Computed values

When the dissociation of adsorbed HCOOH into adsorbed HCOO and H on Ir(111) at an EtCp precoverage of 1.9 nm⁻² (surface cell area 1.61 nm²) is calculated with r²SCAN+rVV10//rev-vdW-DF2 (remark: not checked against measurements), the reaction energy at infinite separation of the adsorbed species is -0.76 eV. We ran RPBE//r²SCAN+rVV10 on the removal of one surface atom as HfCl4(g) on initially bare m-HfO2(-111) after adsorption of 10.7 HCl/nm² (1.31 nm² surface cell) (remark: not checked against measurements; a rebuilt layer, which a real surface needn't reach; an upper bound) and found that its ΔE_rem (minimum over sites found, any ligands supplied by the surface) is -0.05 eV. When SiHF3(ads) on Rh(100) is calculated with rev-vdW-DF2 (remark: this method missed its lab check; some starts fell apart, so it may be short-lived), the adsorption energy E_ads (negative = bound) is -0.21 eV and the reaction energy to form it from the gases HF, SiH4 and H2 is -4.12 eV. When a Sb atom (in C2H6NSb; bonded to N, and to 2 O of the surface) of the adsorbed product of the step O-H* + O-Sb(NMe2)2* → (O)2Sb(NMe2)* + HNMe2 (earlier: Sb(NMe2)3 binds at O-H and loses NMe2 as HNMe2) on amorphous SiO2 with 4.1 OH per nm² (coverage 0.69 per nm²) is calculated with PBEsol ΔSCF on r²SCAN+rVV10 geometries (remark: its lab check passed, but had no case like this; one small patch, and a learned potential made the glass; the surface is metastable, as it has a lower form; its calibration, in a metal, may not carry over; the product may have lower forms; less sure, as electrons probably drifted into a level that the hole pulls down), the BE(Sb 3d5/2) relative to E_vac of the surface prior to adsorption (single-line experimental calibration) is 535.88 eV. When a C atom (in C6H16NSi; bonded to H, N and 2 C; one of 2 alike) of reacted SiH3(NiPr2) (split into C6H16NSi (on Cu) and H (on Cu)) on adsorbate-free Cu(100) (adsorbed at an areal density of 0.99/nm²) is calculated with r²SCAN ΔSCF on r²SCAN+rVV10 geometries (remark: not checked against measurements; other products may be lower), the initial-state part of the C 1s shift (relative to C bonded to H, N and 2 C in gaseous SiH3(NiPr2), after adding the adsorbate-free surface's work function) is 0.59 eV. When initially bare GaAs(110), after adsorbing 11.8 F per nm² (1.35 nm² cell) is calculated with r²SCAN+rVV10 (remark: a rebuilt layer, which a real surface needn't reach), the average Bader atomic charge before the modification, for lifted surface Ga bonded to 6 of the added F is 0.68 e and the mean Bader charge after the modification, lifted surface Ga bonded to 6 F of the added atoms is 2.22 e. We ran HSE06 on an O vacancy with added 2 H near the interface of Al2O3 on GaN(0001) (0.8 Å into the amorphous Al2O3 from interface 1, the Ga face, (0001), of GaN against Al2O3) (remark: one site in one model; the passivant doesn't stay bonded at the defect; a nearby site is lower; a lower state of another sort isn't counted; this method missed its lab check) and found that its (+4/+2) charge transition level above the VBM of GaN is 0.77 eV. We ran binary-encounter-Bethe (BEB) theory on G0W0 levels//ωB97X-D3(BJ) on gaseous Al(CH2SiMe3)Cl2 (name: dichloro(trimethylsilylmethyl)aluminium) (remark: not checked against measurements) and found that its ⟨σ_ion v⟩ for Maxwellian electrons at kT_e = 2 eV is 4.7e-16 m³/s, its ⟨σ_ion v⟩ for Maxwellian electrons at kT_e = 3 eV is 4.5e-15 m³/s, its ⟨σ_ion v⟩ for Maxwellian electrons at kT_e = 5 eV is 3.3e-14 m³/s and its ⟨σ_ion v⟩ for Maxwellian electrons at kT_e = 10 eV is 1.8e-13 m³/s. We ran r²SCAN+rVV10 on monoclinic (P21/c) HfO2 with Mg on 3.12% of the cation sites and Ta on 6.25% of the cation sites (stress-free, one quasi-random Hf29Ta2MgO64 cell) (remark: not checked against measurements) and found that its orientationally averaged ε_∞ is 4.61. We ran r2SCAN on Si-doped AlSb (F-43m, 2.7×10²⁰ cm⁻³, 1.56% of Sb sites substituted) (ordered neutral dopants, r2SCAN+rVV10 lattice parameters of the pristine host, spin-orbit coupling neglected) (remark: the same calculation in HSE06 missed its lab check) and found that its optical (conductivity) effective mass of holes is 0.405 m_0 and its plasma energy E_p without background dielectric screening is 0.954 eV. When a complex of a magnesium-for-zirconium substitution and a niobium-for-zirconium substitution (Mg_Zr–Nb_Zr) in monoclinic O2Zr in P21/c, monoclinic (ground-state structure at each charge state q) is calculated with HSE06 (remark: not checked against measurements), the defect relaxation volume in charge state -1 at E_F = E_VBM is -4.1 Å3, the Ω_rel for q = -1 with E_F at the conduction-band minimum is -3.5 Å3, the rate of change of the formation energy with equibiaxial tensile strain in (001), charge -1, Fermi level at the top of the valence band is 58 meV/% and the ∂E_form/∂ε for [100] uniaxial loading with free lateral relaxation, tensile strain positive, charge -1, Fermi energy at the VBM is -10 meV/%. We ran HSE06 on F on O's site in amorphous Ga-Zn oxide (Ga:Zn = 2:1) (mean over sites) (remark: a learned potential made the glass; not checked against measurements) and found that its (1+/1-) level's depth below the conduction band minimum is -0.26 eV. When a platinum-for-aluminum substitution (Pt_Al) in wurtzite AlN (N↑ − N↓ equivalent to 1 μB at q = +2 and 2 μB at q = +1) is calculated with HISS (remark: this method missed its lab check), the (2+/1+) level relative to the valence band maximum is 0.92 eV and the (2+/1+) level's depth below the conduction band minimum is 5.69 eV. When the gas-phase reaction NbCl2F3 + HCl → NbCl3F2 + HF is calculated with PBE0-D3(BJ)//ωB97X-D3(BJ) (remark: the same calculation in ωB97M-V missed its lab check on transition metals' reaction enthalpies), the 298 K reaction enthalpy is 20.7 kJ/mol. We ran r²SCAN-D4/SMD//B3LYP-D4 with no outer waters on the uptake of dissolved C3H4N2 by the aqueous [Au(C3H4N2)(H2O)]⁺ cation to form [Au(C3H4N2)2]⁺ with loss of one H2O (ligand, in any protonation state: imidazole) (remark: the same calculation in ωB97M-V/SMD missed its lab check; the method's mean absolute error on like measurements is 10.1 log units) and found that its log10 K_assoc at T = 25 °C is 11.8. We ran r²SCAN with half a core hole on an O atom (neighbours In at 2.11 Å (which has 6 O), In at 2.11 Å (6 O), In at 2.27 Å (6 O), In at 2.64 Å (6 O)) in amorphous form of In2O3 (quenched sample no. 5, free of defects, convolved with a 1 eV broadening function, energies calibrated on the observed peak of ZnO) (remark: not checked against measurements; a learned potential made the glass) and found that its X-ray absorption cross-section σ at O K-edge peak 1 of 3 is 1.37 Mb, its σ_peak (O K-edge, 2nd of 3 peaks) is 0.67 Mb and its oxygen K-edge X-ray absorption cross section at peak 3 of 3 is 0.89 Mb. We ran rev-vdW-DF2 on r²SCAN+rVV10 geometries on the reaction Si-O + H2 → Si-H + H-O of one molecule with one Si-O bond in amorphous Al2SiO5 network (for one 1.57 Å Si–O bond chosen for a low-energy transition state, attacked Si bonded to 4 O, leaving O bonded to 1 Si and 1 Al with a bond angle of 121°) (remark: not checked against measurements; a learned potential made the glass; the search is unsure in glasses with a metal) and found that its ΔE(free molecule + empty glass → pre-reaction complex) is 0.19 eV. We ran HSE06 on r²SCAN geometries on an O atom (neighbours Zn at 1.92 Å (which has 4 O), Zn at 1.94 Å (4 O), In at 2.08 Å (5 O), Zn at 2.08 Å (4 O); 2.96 Å from the defect) at an O vacancy holding one H (charge +1; as H on metal; the missing O was bonded to 1 In and 3 Zn; nearest metals Zn at 1.8 Å, In at 2.1 Å, Zn at 2.5 Å, Zn at 2.6 Å and Zn at 2.9 Å) in amorphous In-Zn-O with In:Zn = 1:3 (remark: such values missed their lab check; a learned potential made the glass) and found that its C_Q(¹⁷O) is -3.31 MHz and its EFG asymmetry parameter η is 0.34. We ran r²SCAN+rVV10 on a top Ga atom (originally bonded to 3 F and 2 O) carrying 3 dmae (the surface has 3 F fewer; dmae = 2-dimethylaminoethoxide) on F-terminated β-Ga2O3(010) (11.6 F/nm²) (1.37 nm² surface cell) (remark: a state may be metastable; crowded by its periodic images; the surface is metastable, as it has a lower form) and found that its Bader atomic charge of Ga is 2.06 e, its summed ligand Bader charge is -1.55 e, its Δz(Ga), outward positive is 0.09 Å, its shortest gallium–surface bond length is 1.90 Å and its number of bonds still linking the Ga atom to the surface is 3. We ran transition-state theory on rev-vdW-DF2//r²SCAN+rVV10 on the reaction SiH4 → SiH3* + H* (dissociative adsorption) on adsorbate-free Au(111) (1.16 nm² surface cell) (remark: r2SCAN+rVV10 missed its lab check on barriers) and found that its log10 of the rate in s⁻¹ per unoccupied site for gas-phase reactant at 1 Torr crossing the barrier at 100 °C is -0.5, its log10 of the rate in s⁻¹ per unoccupied site for gas-phase reactant at 1 Torr crossing the barrier at 200 °C is 0.3, its log10 of the rate in s⁻¹ per unoccupied site for gas-phase reactant at 1 Torr crossing the barrier at 300 °C is 0.8, its log10 of the rate in s⁻¹ per unoccupied site for gas-phase reactant at 1 Torr crossing the barrier at 400 °C is 1.2, its log10 k (s⁻¹) for barrier crossing from the adsorbed state, 100 °C is 5.5 and its log10 k (s⁻¹) for barrier crossing from the adsorbed state, 200 °C is 6.7. We ran RPBE on rescaled r²SCAN geometries on a free-standing 0.42 nm thick (111) film of OsSi in Pm-3m (5 atomic layers, both faces Si-terminated, 300 K, current along [1-21]) (remark: not checked against measurements) and found that its ballistic electrical conductance per unit transverse length is 4.82 G₀/nm, its ballistic conductance per unit cross-sectional area is 0.871 ×10¹⁵ S/m², its ballistic conductance per unit area relative to bulk is 1.79 and its electrical conductivity normalized to the bulk value for the same constant relaxation time is 0.971. When a sodium-for-gallium substitution (Na_Ga) in AlGa3P4 in P-43m, cubic (atomically ordered alloy) is calculated with HSE06, the emission linewidth at 300 K for electron capture by the -1 charge state is 0.31 eV. When the gas-phase reaction IrCl3 + H2O2 → Ir(OOH)Cl2 + HCl is calculated with PW6B95-D3(BJ)//ωB97X-D3(BJ) (remark: the same calculation in ωB97M-V missed its lab check on activation energies; the saddle lies below the separated products; strong spin-orbit coupling is left out), the activation enthalpy ΔH‡ at 298 K for the triplet pathway from isolated reactants is -21.3 kJ/mol. We ran PBEsol ΔSCF on r²SCAN geometries on a complex of a boron-for-magnesium substitution and a boron-for-magnesium substitution (B_Mg–B_Mg) in B1 MgO (charge 0, atom: O with 1 B at 1.49 Å and 4 Mg at 1.98 to 2.29 Å, 1.5 Å from the defect) (remark: such values missed their lab check) and found that its O 1s core-electron binding energy shift (ΔCEBE) relative to the pristine lattice is 0.64 eV. When a slab model of the orthorhombic Pca21 Hf0.5Zr0.5O2 (010) surface (free-standing, 6 cation layers) (polarization along the c axis, alternating Hf/Zr layers, coverage of 2 NH3 per 27 Å² on each surface) is calculated with r²SCAN+rVV10 (remark: not checked against measurements; the bare film is only metastable), the adsorption energy per NH3 relative to the bare film (negative if favorable) is -1.419 eV. When the aqueous-phase conversion of [Te(C4H3O6)(OH)4]⁻ to [Te(C4H2O6)(OH)4]²⁻ with release of H⁺ (ligand, in any protonation state: L-tartrate) is calculated with ωB97M-V/SMD//B3LYP-D4 with 12 explicit outer waters plus a DLPNO-CCSD(T) correction found without them (remark: the same calculation in ωB97M-V/SMD missed its lab check; the method's mean absolute error on like measurements is 1.9 log units), the pK_a at 25 °C is 0.8. When the reaction Si2H6* → 2 SiH3* on Mo(110) precovered with 1.7 (CH3)3CN per nm² (1.75 nm² cell) is calculated with rev-vdW-DF2 (remark: this method missed its lab check on clean surfaces' barriers; an adsorbed state may be short-lived; the path may rise further; only an estimate, as no saddle converged; further bonds break past the saddle), the E_a,rev (from separately adsorbed products) is 4.64 eV. When a C atom (in C3H8AlO2; bonded to 3 H and C; one of 2 alike) of the adsorbed product of the step O-AlMe(OiPr)* + H2O → O-Al(OH)(OiPr)* + CH4 (earlier: AlMe2(OiPr) monomer binds at O-H and loses Me as CH4) on hydroxyl-covered (0001) face of alpha-Al2O3 bearing 15.3 bridged OH groups per square nanometre (adsorbed at an areal density of 0.73/nm²) is calculated with r²SCAN on r²SCAN+rVV10 geometries (remark: the product may have lower forms), the ground-state partial charge on C from Bader analysis is -0.01 e, the extra electrons in the adsorbate's Bader volumes with the core hole relative to the ground state (overestimate of charge transfer) is 0.09 and the full span of initial-state C 1s XPS shifts within the set of like atoms (highest − lowest) is 0.19 eV. We ran LAK on r²SCAN geometries on a Zn atom (bonded to 5 O; 3.79 Å from the defect) at an O vacancy (charge +2; the missing O was bonded to 4 In; nearest metals In at 2.3 Å, In at 2.7 Å, In at 2.7 Å, In at 2.9 Å and In at 3.5 Å) in amorphous In-Zn-O with In:Zn = 5:1 (remark: such values missed their lab check; a learned potential made the glass; includes a lasting rearrangement of the glass) and found that its ⁶⁷Zn quadrupolar coupling constant C_Q is -16.9 MHz. We ran rev-vdW-DF2 on atomic Cu adsorbed on Al/Cu-terminated θ-CuAl2(101) (remark: this method missed its lab check) and found that its formation energy relative to the Cu bulk phase is 0.00 eV. When Ga-doped polar orthorhombic Hf0.5Zr0.5O2 (Pca2₁) with Ga on 12.5% of cation sites and charge-compensating vacancies on 3.12% of O sites ((001) film, -2% biaxial strain, Hf14Zr14Ga4O62 SQS cell, homogeneous polarization switching with polar and spacer layers interchanged) is calculated with r2SCAN (remark: the same calculation in r2SCAN+rVV10 missed its lab check; real films switch at far lower fields), the intrinsic coercive field from the maximum slope of the switching path, forward is 10.5 MV/cm and the intrinsic coercive field for backward switching, from the steepest slope of the energy path is 23.0 MV/cm. We ran r2SCAN on a free-standing 0.75 nm thick (100) film of AlOs in Pm-3m, cubic (5-atomic-layer slab, Al termination on both surfaces, 300 K, current ∥ [011]) (remark: not checked against measurements) and found that its ballistic electrical conductance per unit transverse length is 5.37 G₀/nm, its ballistic conductance per unit cross-sectional area is 0.555 ×10¹⁵ S/m², its ballistic conductance per unit area relative to bulk is 0.409 and its electrical conductivity normalized to the bulk value for the same constant relaxation time is 0.405.